ferroelectric orthorhombic (Pca2_1) Hf$_{0.5}$Zr$_{0.5}$O$_{2}$(111) sandwiched between short-circuited Rh(111) electrodes, 6 cation planes thick, ordered alloy, fcc Rh strained to fit the film, abrupt single-domain model, polarization counted from cubic fluorite, with 1/2 O removed for each outermost cation at its top interface, polarized toward the top interface by RPBE on r²SCAN+rVV10 geometries (remark: the same calculation in HSE06 missed its lab check) -> Φ$_{n}$ (P pointing away from the interface) 1.80 eV, electron injection barrier at the electrode to which the polarization points 1.69 eV, hole injection barrier at the electrode from which the polarization points away 2.34 eV, p-type Schottky barrier with polarisation pointing towards the interface 2.45 eV
Pt(111)/wz-Al$_{0.67}$Sc$_{0.33}$N(0001)/Pt(111) heterostructure under short-circuit conditions, 8 cation planes thick, ordered alloy with zigzag chains of the rarer cation, fcc Pt strained to fit the film, abrupt single-domain model, with Ti in place of the metal of the electrode's first plane at its top interface, polarized toward the top interface by TASK on r²SCAN+rVV10 geometries (remark: the same calculation in HSE06 missed its lab check; an electrode reconstructed) -> Φ$_{n}$ (P pointing away from the interface) 2.18 eV, electron injection barrier at the electrode to which the polarization points 1.22 eV, hole injection barrier at the electrode from which the polarization points away 1.54 eV, p-type Schottky barrier with polarisation pointing towards the interface 2.50 eV
(0001) slab of GaN in the wurtzite structure between the NiO$_{2}$ faces of shorted LaNiO$_{3}$(001) electrodes, 8 cation planes thick, cubic perovskite LaNiO3 strained to fit the film, single domain by r²SCAN+rVV10 (remark: the same calculation in HSE06 missed its lab check; an electrode reconstructed; an interface reacted; sensitive to spin; in GaN, electron barriers came out too high and hole barriers too low) -> Φ$_{n}$ (P pointing away from the interface) 1.14 eV, electron injection barrier at the electrode to which the polarization points 1.07 eV, hole injection barrier at the electrode from which the polarization points away 1.19 eV, p-type Schottky barrier with polarisation pointing towards the interface 1.26 eV
shorted capacitor of polar (Pca21) ZrO2 (001) on Ti-ended TiN(111) and under Mo(110), 8 cation planes thick, rock-salt TiN and bcc Mo strained to fit the film, abrupt single-domain model, polarization counted from cubic fluorite, polarized toward the top interface by HSE06 band edges on the r²SCAN+rVV10 line-up (remark: this method missed its lab check) -> Φ$_{n}$ (P pointing away from the interface) 1.29 eV, electron injection barrier at the electrode to which the polarization points 1.92 eV, hole injection barrier at the electrode from which the polarization points away 4.26 eV, p-type Schottky barrier with polarisation pointing towards the interface 3.64 eV